DFT results

Calculations on a surface Ge atom (bonded to H, Si and Ge, and to C of the adsorbate; 1.4 Å below the adsorbate-free surface's top heavy atom) beside reacted hexafluoroacetylacetone (enol) (inserted into a surface Ge-Si bond) on Si0.5Ge0.5(100), with OH on each dimer's Si and H on its Ge, on alternate sides of the row (coverage 0.82 per nm²) with r2SCAN+rVV10 (remark: one random arrangement of the alloy; other products may be lower) yield a bonded Ge–H distance of 1.55 Å, a bonded Ge–Si distance of 2.41 Å, a Ge–Ge bond length of 2.44 Å and a surface–adsorbate Ge–C bond length of 2.06 Å.